Calculated properties

Task: estimate the r2SCAN+rVV10 result for monoclinic Na₁₅Ba₁₂MoAs₁₆ [Cm].
Answer: ρ_calc 4.47 g/cc, energy above the lowest-energy combination of other phases 46 meV/atom, atomization energy per atom 3.17 eV/atom and DOS at the Fermi level 0.09 per eV per atom

Task: estimate the r2SCANh result for tetragonal Y₇V₈WO₃₂ [I4̄].
Answer: ρ_calc 5.24 g/cc and energy above the lowest-energy combination of other phases 83 meV/atom

Task: estimate the r2SCAN+rVV10 result for Rb4MgF6 [R-3c].
Answer: ρ_calc 3.96 g/cc, energy above the lowest-energy combination of other phases 30 meV/atom and atomization energy per atom 4.16 eV/atom

Task: estimate the r2SCAN+rVV10 result for Zn2SnSiP4 [I-4].
Answer: ρ_calc 4.06 g/cc, energy above the lowest-energy combination of other phases 8 meV/atom and atomization energy per atom 3.55 eV/atom

Q: What does r2SCAN give for orthorhombic YNi₄Si [Cmmm]?
A: The ρ_calc is 7.32 g/cc, the energy above the lowest-energy combination of other phases is -55 meV/atom, the atomization energy per atom is 5.15 eV/atom and the DOS at the Fermi level is 0.59 per eV per atom.

Task: estimate the r2SCAN result for tetragonal Li₂PbSiO₄ [I4̄2m].
Answer: ρ_calc 5.66 g/cc, energy above the lowest-energy combination of other phases 40 meV/atom and atomization energy per atom 5.07 eV/atom

Q: What does r2SCAN+rVV10 give for orthorhombic BiSbSe₃?
A: The ρ_calc is 6.72 g/cc, the energy above the lowest-energy combination of other phases is 5 meV/atom and the atomization energy per atom is 3.03 eV/atom.

Task: estimate the r2SCAN result for triclinic CoAl₇Si₈O₂₈ [P1].
Answer: ρ_calc 3.27 g/cc, energy above the lowest-energy combination of other phases 25 meV/atom and atomization energy per atom 6.35 eV/atom

Task: estimate the r2SCAN+rVV10 result for LaZn3Ge [Cmcm].
Answer: ρ_calc 7.15 g/cc, energy above the lowest-energy combination of other phases -5 meV/atom, atomization energy per atom 3.21 eV/atom and DOS at the Fermi level 0.30 per eV per atom

Q: What does PBEsol give for ScZrN2 [P4/mmm]?
A: The ρ_calc is 5.96 g/cc, the energy above the lowest-energy combination of other phases is -7 meV/atom and the DOS at the Fermi level is 0.22 per eV per atom.

Q: What does r2SCAN give for orthorhombic La₃Au₄Al₄ [Immm]?
A: The ρ_calc is 8.62 g/cc, the energy above the lowest-energy combination of other phases is 9 meV/atom, the atomization energy per atom is 4.43 eV/atom and the DOS at the Fermi level is 0.64 per eV per atom.

Task: estimate the r2SCAN result for tetragonal Y₃AsTe₂ [I4/mmm].
Answer: ρ_calc 5.92 g/cc, energy above the lowest-energy combination of other phases 40 meV/atom, atomization energy per atom 4.95 eV/atom and DOS at the Fermi level 0.34 per eV per atom

Q: What does r2SCAN give for monoclinic Sr₂Ag₃In [Cm]?
A: The ρ_calc is 6.39 g/cc, the energy above the lowest-energy combination of other phases is 30 meV/atom, the atomization energy per atom is 2.78 eV/atom and the DOS at the Fermi level is 0.63 per eV per atom.

Task: estimate the r2SCAN result for orthorhombic LiCo₅Al₆ [Cmmm].
Answer: ρ_calc 5.50 g/cc, energy above the lowest-energy combination of other phases 35 meV/atom, atomization energy per atom 4.34 eV/atom and DOS at the Fermi level 0.34 per eV per atom

Q: What does r2SCAN give for monoclinic Li₆Er(BO₃)₃ [P2₁/c]?
A: The ρ_calc is 3.47 g/cc and the energy above the lowest-energy combination of other phases is 2 meV/atom.

Q: What does r2SCAN give for trigonal FeCo₃Al₂ [P3̄m1]?
A: The ρ_calc is 7.01 g/cc, the energy above the lowest-energy combination of other phases is 26 meV/atom, the atomization energy per atom is 4.75 eV/atom and the DOS at the Fermi level is 0.34 per eV per atom.

Task: estimate the r2SCAN result for tetragonal ordered Ga₀.₅Al₀.₅P [P4̄m2].
Answer: ρ_calc 3.22 g/cc, energy above the lowest-energy combination of other phases 4 meV/atom and atomization energy per atom 3.93 eV/atom

Task: estimate the r2SCAN result for ilmenite-type CuVO₃ [R3̄].
Answer: ρ_calc 5.47 g/cc, energy above the lowest-energy combination of other phases -4 meV/atom and atomization energy per atom 5.33 eV/atom

Q: What does r2SCAN+U give for rhombohedral Ra₇Ca₂Mn₃V₂O₂₀ [R3̄m]?
A: The ρ_calc is 7.02 g/cc and the energy above the lowest-energy combination of other phases is -21 meV/atom.

Task: estimate the r2SCAN result for monoclinic MnCo₃B₄ [Pm] (spin polarization neglected).
Answer: ρ_calc 7.45 g/cc, atomization energy per atom 5.51 eV/atom and DOS at the Fermi level 0.689 per eV per atom

Q: What does r2SCAN give for tetragonal Mg₃Ir₄Sn [I4/mmm]?
A: The ρ_calc is 13.16 g/cc, the energy above the lowest-energy combination of other phases is 13 meV/atom, the atomization energy per atom is 5.01 eV/atom and the DOS at the Fermi level is 0.25 per eV per atom.

Q: What does r2SCAN give for orthorhombic La₂Pd₅Zn₅ [Pmmm]?
A: The ρ_calc is 8.70 g/cc, the energy above the lowest-energy combination of other phases is 13 meV/atom, the atomization energy per atom is 3.65 eV/atom and the DOS at the Fermi level is 0.55 per eV per atom.

Q: What does r2SCAN give for monoclinic lithium zirconate (Li₂ZrO₃) [C2/m]?
A: The ρ_calc is 4.12 g/cc, the energy above the lowest-energy combination of other phases is 34 meV/atom and the atomization energy per atom is 5.82 eV/atom.
When Li2ZrO3 (C2/c) is measured, the density is 4150 kg/m³ (298 K, theoretical density).

Task: estimate the r2SCAN result for monoclinic Rb₃BAs₂ [C2/c].
Answer: ρ_calc 3.31 g/cc, energy above the lowest-energy combination of other phases -57 meV/atom and atomization energy per atom 2.87 eV/atom
Experimentally, it has a density of 3.334 g/cm³ (monoclinic, single crystal, X-ray density).

Task: estimate the r2SCAN+rVV10 result for CuGaSnS4 [I-4].
Answer: ρ_calc 4.19 g/cc, energy above the lowest-energy combination of other phases 39 meV/atom and atomization energy per atom 3.87 eV/atom

Task: estimate the r2SCAN+rVV10 result for orthorhombic Sc₅Sb₄Se [Immm].
Answer: ρ_calc 5.43 g/cc, energy above the lowest-energy combination of other phases 9 meV/atom, atomization energy per atom 4.77 eV/atom and DOS at the Fermi level 0.26 per eV per atom

Task: estimate the r2SCAN result for cubic Sr₃ZnO [Pm3̄m].
Answer: ρ_calc 4.16 g/cc, energy above the lowest-energy combination of other phases 75 meV/atom, atomization energy per atom 3.14 eV/atom and DOS at the Fermi level 0.74 per eV per atom

Task: estimate the r2SCAN result for tetragonal Th₃Cu₄P₄O₂ [I4/mmm].
Answer: ρ_calc 8.78 g/cc, energy above the lowest-energy combination of other phases 59 meV/atom, atomization energy per atom 5.68 eV/atom and DOS at the Fermi level 0.20 per eV per atom

Q: What does r2SCAN+rVV10 give for monoclinic CrSbSe₄ [C2/m]?
A: The ρ_calc is 5.67 g/cc, the energy above the lowest-energy combination of other phases is 18 meV/atom, the atomization energy per atom is 3.36 eV/atom and the DOS at the Fermi level is 0.19 per eV per atom.

Task: estimate the r2SCAN result for rhombohedral SrCu₄As₂ [R3̄m].
Answer: ρ_calc 6.96 g/cc, energy above the lowest-energy combination of other phases 25 meV/atom, atomization energy per atom 3.71 eV/atom and DOS at the Fermi level 0.21 per eV per atom

Task: estimate the r2SCAN result for orthorhombic Y₆Ag₅Tl [Cmmm].
Answer: ρ_calc 7.24 g/cc, energy above the lowest-energy combination of other phases 7 meV/atom, atomization energy per atom 3.78 eV/atom and DOS at the Fermi level 0.55 per eV per atom

Task: estimate the r2SCAN+rVV10 result for monoclinic Pt₃Rh₂Se₁₀ [C2/m].
Answer: ρ_calc 8.74 g/cc, energy above the lowest-energy combination of other phases 11 meV/atom, atomization energy per atom 4.27 eV/atom and DOS at the Fermi level 0.23 per eV per atom